Simulation summary

## cleavage of the SiHF-Si backbond by HF2⁻ in water on an edge of the H-capped Si10 cage model of Si(100), 3 further explicit waters, etchant at 1 mol/L, associative path
ωB97M-V/C-PCM//B3LYP-D4 results
remark: this method missed its lab check; B3LYP-D4 and ωB97M-V disagree, so the saddle may be misplaced
Gibbs energy barrier at 25 °C (largest rise from the reactants or any minimum reached first): 65.8 kJ/mol
log10 of the Eyring rate per bond in s⁻¹ (25 °C, 1 mol/L of etchant): 1.3

## methylated amorphous SiO2 (a model of SiOCH), with 2.8 Si-CH3 and 1.4 OH per nm², tricarbonyl(trimethylenemethane)ruthenium adsorbed on a full inhibitor layer of pivalic acid (bound by tBuCOOH + OH* → C5H9O2* + H2O; 0.7 per nm²), 1.45 nm² cell, gas at 10 Pa
transition-state theory on ωB97M-V//r2SCAN+rVV10 results
remark: not checked against measurements; one patch of a glass that a learned potential made; the slab may have a lower form; with estimated vibrations
log10 of the equilibrium fractional coverage by the intact molecule, ignoring reactions (250 °C): -8.8

## first transition state in the aqueous cleavage of the Si-F bond of Si(OH)3-F by water (helped by F⁻), 3 further explicit waters, etchant at 1 mol/L, associative path; at this point: Si-O forms
ωB97M-V/SMD//B3LYP-D4 results
Si-F Wiberg bond order (bond to the leaving group): 0.54
intrinsic atomic orbital charge on the central Si: 1.94 e
intrinsic atomic orbital charge on the leaving F: -0.64 e
Si-O Wiberg bond order (forming bond): 0.25

## C in place of one N atom in the top plane of the TiN(100) surface
r2SCAN+rVV10 on rescaled rev-vdW-DF2 geometries results
remark: the same calculation in rev-vdW-DF2 missed its lab check on pure metals; run without spin, though it may be magnetic
substitution energy (C taken from gaseous CH4 minus 2 H2, N returned to gaseous NH3 minus 3/2 H2): 2.10 eV
segregation energy (from the like site 4.3 Å deep, negative if this site is favored): 0.18 eV

## substrate-free HfO2 film with a thickness of 8 cation layers, cut parallel to the (110) plane of the polar Pca21 crystal, polar axis c, with 3 HF taken up on each face per 36 Å² cell
r2SCAN+rVV10 results
remark: not checked against measurements
mean cation Bader charge in cation layer 1 (counted from the surface, mean of both faces): 2.71 e
mean cation Bader charge in cation layer 2 (counted from the surface, mean of both faces): 2.67 e
mean cation Bader charge in cation layer 3 (counted from the surface, mean of both faces): 2.66 e
mean cation Bader charge in cation layer 4 (counted from the surface, mean of both faces): 2.66 e

## a-InGaZnO4, Ga atom (bonded to 4 O; 2.36 Å from the defect) at an O vacancy (charge +2; the missing O was bonded to 1 In, 1 Ga and 2 Zn; nearest metals Zn at 1.9 Å, Ga at 2.4 Å, Zn at 2.5 Å, In at 2.6 Å and Ga at 3.4 Å)
LAK on r2SCAN geometries results
remark: such values missed their lab check; a learned potential made the glass; includes a lasting rearrangement of the glass
quadrupole coupling C_Q of ⁷¹Ga: 18.3 MHz

## isolated neutral Kr–Nb diatomic system, lowest electronic state found, relative to the separate atoms
scalar-relativistic ωB97M-V results
remark: not checked against measurements
interaction energy (0.7 Å apart): 722.6 eV
interaction energy (0.8 Å apart): 455.8 eV
interaction energy (0.9 Å apart): 296.8 eV
interaction energy (1 Å apart): 196.2 eV
interaction energy (1.1 Å apart): 131.4 eV
interaction energy (1.2 Å apart): 88.72 eV

## aluminum nitride, Si substituting for N, net spin 0 μB at charge +5 and 1 μB at charge +4, in a metastable form at charge +4
r2SCAN meta-GGA results
remark: the same atoms are lower as another defect; it has rearranged away from the named sites; one charge is never the lowest (negative U); an unsure charge correction
mass-weighted displacement ΔQ between the charge states (+5/+4): 7.15 amu^½ Å
largest displacement of an atom between the charge states (+5/+4): 0.94 Å

## AsH3 on clean β-Ga2O3(010), coverage 0.73 per nm², intact
r2SCAN+rVV10 results
remark: the surface is metastable, as it has a lower form; at best metastable, as a reacted form is lower in r2SCAN+rVV10
deformation energy of the surface: 0.29 eV
deformation energy of the adsorbate: 0.14 eV
interaction energy of the deformed adsorbate and surface: -1.48 eV
nonlocal dispersion term of the adsorption energy: -0.19 eV
zero-point energy change on adsorption: 0.08 eV
highest harmonic wavenumber of the adsorbate: 2334 cm-1

## 2H-tungsten disulfide (P63/mmc, no. 194), Y substituting for W, in the growth that favours it most, with chemical potentials relative to the elements of -5.95 eV for Y and -2.58 eV for W
r2SCAN+rVV10 with HSE06 band edges results
remark: the defect may not keep this charge in a larger cell; not checked against measurements
formation energy with Fermi level at valence band top (charge +1): 4.37 eV

## bare bixbyite In2O3(111), O atom (in C2H3O2; bonded to C, and to In of the surface; one of 2 alike) of reacted acetic acid (split into C2H3O2 (on In) and H (on O)), coverage 0.56 per nm²
r2SCAN ΔSCF on r2SCAN+rVV10 geometries results
remark: other products may be lower
core-level O 1s binding energy (from the vacuum level of the adsorbate-free surface, calibrated to one measured line): 537.06 eV
core-level O 1s binding-energy shift (relative to the substrate's own line): 2.12 eV
initial-state part of the O 1s shift (relative to the substrate's own line): 0.78 eV
final-state (screening) part of the O 1s shift (relative to the substrate's own line): 1.34 eV

## La2Zn3Ge6 (Cmcm, no. 63), r2SCAN structure, axes c < a < b
HSE06 hybrid DFT results
ballistic conductance per area (across the (001) plane): 0.176 ×10¹⁵ S/m²
ballistic conductance per area (across the (100) plane): 0.175 ×10¹⁵ S/m²
ballistic conductance per area (across the (010) plane): 0.0988 ×10¹⁵ S/m²
ballistic conductance per area (across the (110) plane): 0.173 ×10¹⁵ S/m²
ballistic conductance per area (across the (101) plane): 0.189 ×10¹⁵ S/m²
ballistic conductance per area (across the (011) plane): 0.173 ×10¹⁵ S/m²

## clean rutile TiO2(110), Cl atom (bonded to Ti of the surface) of the adsorbed product of the step HfCl4 → HfCl3* + Cl*, coverage 0.87 per nm²
PBEsol ΔSCF on r2SCAN+rVV10 geometries results
remark: not checked against measurements; the product may have lower forms
core-level Cl 2p3/2 binding-energy shift (relative to Cl bonded to Hf in gaseous HfCl4): -2.23 eV

## beta-Si3N4 (P63/m), P on N's site, in its lowest form at each charge
DD-r2SCAN results
remark: not checked against measurements
lowest principal value of the elastic dipole (positive if it expands the crystal) (charge +2, Fermi level at the valence band top): -1.0 eV
middle principal value of the elastic dipole (positive if it expands the crystal) (charge +2, Fermi level at the valence band top): 30.7 eV
highest principal value of the elastic dipole (positive if it expands the crystal) (charge +2, Fermi level at the valence band top): 30.7 eV

## iridium (Fm-3m, no. 225), CTB on (111), under 2% tensile biaxial strain in the plane
r2SCAN meta-GGA results
remark: rough
expansion normal to the fault: -0.01 Å

## substrate-free ZrO2 film with a thickness of 6 cation layers, cut parallel to the (001) plane of the polar Pca21 crystal, polar axis c, with 1 H2O taken up on each face per 27 Å² cell, faces named by its polarization as cut
r2SCAN+rVV10 results
remark: not checked against measurements; the film left that phase as it relaxed, and what it became depends on the search; sensitive to the arrangement of H; the k-mesh can miss a band edge
ionisation energy (polarization's positive face): 7.01 eV
ionisation energy (polarization's negative face): 7.11 eV
electron affinity (polarization's positive face): 2.82 eV
electron affinity (polarization's negative face): 2.91 eV
calculated band gap (counting any surface states): 4.19 eV